Calculated properties

[DFT (r2SCAN)] low-density non-crystalline InGaZnO4 (mass density 4.75 g/cm³), O atom (bonded to 1 Ga and 2 Zn; 2.79 Å from the defect) at interstitial H (charge -1; as H on metal; nearest metals Ga at 1.6 Å, Zn at 2.4 Å, Ga at 3.3 Å, Zn at 3.4 Å and Zn at 3.5 Å) (remark: not checked against measurements; a learned potential made the glass; usually not the lowest form at this charge; without the cell's charged background, about 0.2 eV higher per unit of positive charge; with the core hole its sign may differ): initial-state contribution to the O 1s binding energy shift from the average over O atoms in the defect-free film = -0.50 eV, initial-state O 1s core-level binding energy shift relative to the same atom in the defect-free structure = -0.28 eV
[DFT (r2SCAN)] amorphous In-Ga-Zn oxide (In:Ga:Zn = 4:1:1), O atom (neighbours In at 2.10 Å (which has 5 O), Zn at 2.15 Å (4 O), In at 2.15 Å (5 O), In at 2.19 Å (6 O); 2.65 Å from the defect) at an O vacancy holding one H (charge +1; as H on metal; the missing O was bonded to 3 In and 1 Ga; nearest metals In at 2.2 Å, In at 2.3 Å, Zn at 2.8 Å, In at 2.8 Å and Ga at 3.3 Å) (remark: not checked against measurements; a learned potential made the glass; without the cell's charged background, about 0.2 eV higher per unit of positive charge; with the core hole its sign may differ): initial-state contribution to the O 1s binding energy shift from the average over O atoms in the defect-free film = -0.02 eV, initial-state O 1s core-level binding energy shift relative to the same atom in the defect-free structure = 0.67 eV
[DFT (r2SCAN)] amorphous phase of In-Ga-Zn-O with 4:2:3 cation stoichiometry, O atom (bonded to 4 In; 3.27 Å from the defect) at interstitial H (charge -1; as a hydroxyl; nearest metals In at 2.3 Å, In at 2.5 Å, Zn at 2.5 Å, In at 2.6 Å and In at 2.8 Å) (remark: not checked against measurements; a learned potential made the glass; metals trap two of the electrons, and in HSE06 such forms are almost never as stable as charge +1; without the cell's charged background, about 0.2 eV higher per unit of positive charge; with the core hole its sign may differ): initial-state contribution to the O 1s binding energy shift from the average over O atoms in the defect-free film = 0.04 eV, initial-state O 1s core-level binding energy shift relative to the same atom in the defect-free structure = 0.01 eV
[DFT (r2SCAN)] amorphous phase of In-Ga-Zn-O with 5:1:3 cation stoichiometry, O atom (bonded to 3 In; 3.81 Å from the defect) at an O vacancy holding two H (charge 0; as two H on metals; the missing O was bonded to 3 In and 1 Zn; nearest metals In at 1.9 Å, In at 2.5 Å, In at 2.5 Å, Zn at 2.6 Å and In at 3.6 Å) (remark: not checked against measurements; a learned potential made the glass; with the core hole its sign may differ): initial-state contribution to the O 1s binding energy shift from the average over O atoms in the defect-free film = -0.63 eV, initial-state O 1s core-level binding energy shift relative to the same atom in the defect-free structure = -0.11 eV
[DFT (r2SCAN)] amorphous phase of In-Ga-Zn-O with 1:3:6 cation stoichiometry, O atom (bonded to 1 Ga and 3 Zn; 2.34 Å from the defect) at interstitial H (charge -1; as a hydroxyl; nearest metals Zn at 2.4 Å, Ga at 2.4 Å, Zn at 2.6 Å, Ga at 2.9 Å and Zn at 3.2 Å) (remark: not checked against measurements; a learned potential made the glass; it may ionize in a larger cell; metals trap two of the electrons, and in HSE06 such forms are almost never as stable as charge +1; without the cell's charged background, about 0.2 eV higher per unit of positive charge; with the core hole its sign may differ): initial-state contribution to the O 1s binding energy shift from the average over O atoms in the defect-free film = 0.38 eV, initial-state O 1s core-level binding energy shift relative to the same atom in the defect-free structure = 0.00 eV
[DFT (r2SCAN)] amorphous phase of In-Ga-Zn-O with 2:2:1 cation stoichiometry, O atom (bonded to 1 In, 1 Ga and 1 Zn; to 2 In, 1 Ga and 1 Zn without the defect; 3.03 Å from the defect) at interstitial H (charge -1; as a hydroxyl; nearest metals Zn at 2.3 Å, Zn at 2.4 Å, Ga at 2.7 Å, Zn at 2.7 Å and Ga at 2.7 Å) (remark: not checked against measurements; a learned potential made the glass; the structure isn't a minimum in HSE06; metals trap two of the electrons, and in HSE06 such forms are almost never as stable as charge +1; without the cell's charged background, about 0.2 eV higher per unit of positive charge; with the core hole its sign may differ): initial-state contribution to the O 1s binding energy shift from the average over O atoms in the defect-free film = -0.45 eV, initial-state O 1s core-level binding energy shift relative to the same atom in the defect-free structure = 0.00 eV
[DFT (r2SCAN)] amorphous phase of In-Ga-Zn-O with 2:1:1 cation stoichiometry, O atom (bonded to 4 In; 3.97 Å from the defect) at interstitial H (charge -1; as a hydroxyl; nearest metals Ga at 2.4 Å, In at 2.7 Å, In at 2.9 Å, Zn at 2.9 Å and In at 3.1 Å) (remark: not checked against measurements; a learned potential made the glass; the structure isn't a minimum in HSE06; it may ionize in a larger cell; metals trap two of the electrons, and in HSE06 such forms are almost never as stable as charge +1; includes a lasting rearrangement of the glass; without the cell's charged background, about 0.2 eV higher per unit of positive charge; with the core hole its sign may differ): initial-state contribution to the O 1s binding energy shift from the average over O atoms in the defect-free film = -0.36 eV, initial-state O 1s core-level binding energy shift relative to the same atom in the defect-free structure = 0.03 eV
[DFT (r2SCAN)] non-crystalline In-Ga oxide of metal composition In:Ga = 1:1, O atom (bonded to 1 In and 2 Ga; 3.70 Å from the defect) at interstitial H (charge +1; as a hydroxyl; nearest metals In at 2.7 Å, In at 2.7 Å, In at 2.9 Å, Ga at 2.9 Å and In at 3.0 Å) (remark: not checked against measurements; a learned potential made the glass; without the cell's charged background, about 0.2 eV higher per unit of positive charge; with the core hole its sign may differ): initial-state contribution to the O 1s binding energy shift from the average over O atoms in the defect-free film = 0.41 eV, initial-state O 1s core-level binding energy shift relative to the same atom in the defect-free structure = 0.00 eV
[DFT (r2SCAN)] non-crystalline In-Zn oxide of metal composition In:Zn = 2:1, O atom (neighbours Zn at 1.99 Å (which has 4 O), In at 2.13 Å (5 O), In at 2.19 Å (7 O), In at 2.37 Å (5 O); 2.57 Å from the defect) at an O vacancy holding two H (charge 0; as two H on metals; the missing O was bonded to 4 In; nearest metals In at 2.1 Å, In at 2.2 Å, In at 2.7 Å, In at 3.0 Å and In at 3.5 Å) (remark: not checked against measurements; a learned potential made the glass; the structure isn't a minimum in HSE06; with the core hole its sign may differ): initial-state contribution to the O 1s binding energy shift from the average over O atoms in the defect-free film = -0.58 eV, initial-state O 1s core-level binding energy shift relative to the same atom in the defect-free structure = -0.67 eV
[DFT (r2SCAN)] amorphous phase of In-Ga-Zn-O with 1:1:2 cation stoichiometry, O atom (bonded to 2 Ga and 2 Zn; to 2 Ga and 1 Zn without the defect; 2.89 Å from the defect) at an O vacancy (charge +2; the missing O was bonded to 2 In and 2 Zn; nearest metals Zn at 1.7 Å, In at 2.6 Å, Ga at 3.0 Å, Zn at 3.1 Å and Zn at 3.2 Å) (remark: not checked against measurements; a learned potential made the glass; includes a lasting rearrangement of the glass; without the cell's charged background, about 0.2 eV higher per unit of positive charge; with the core hole its sign may differ): initial-state contribution to the O 1s binding energy shift from the average over O atoms in the defect-free film = 0.64 eV, initial-state O 1s core-level binding energy shift relative to the same atom in the defect-free structure = 0.66 eV
[DFT (r2SCAN)] non-crystalline In-Zn oxide of metal composition In:Zn = 1:2, O atom (bonded to 3 In and 1 Zn; 2.93 Å from the defect) at an O vacancy (charge 0; the missing O was bonded to 2 In and 3 Zn; nearest metals Zn at 2.0 Å, In at 2.0 Å, Zn at 2.1 Å, In at 2.2 Å and Zn at 2.5 Å) (remark: not checked against measurements; a learned potential made the glass; it may ionize in a larger cell; with the core hole its sign may differ): initial-state contribution to the O 1s binding energy shift from the average over O atoms in the defect-free film = 0.37 eV, initial-state O 1s core-level binding energy shift relative to the same atom in the defect-free structure = -0.01 eV
[DFT (r2SCAN)] non-crystalline In-Zn oxide of metal composition In:Zn = 1:3, O atom (bonded to 2 In and 2 Zn; 2.66 Å from the defect) at interstitial H (charge +1; as a hydroxyl; nearest metals Zn at 2.3 Å, In at 2.5 Å, Zn at 2.7 Å, Zn at 2.7 Å and Zn at 2.8 Å) (remark: not checked against measurements; a learned potential made the glass; includes a lasting rearrangement of the glass; without the cell's charged background, about 0.2 eV higher per unit of positive charge; with the core hole its sign may differ): initial-state contribution to the O 1s binding energy shift from the average over O atoms in the defect-free film = 0.09 eV, initial-state O 1s core-level binding energy shift relative to the same atom in the defect-free structure = -0.02 eV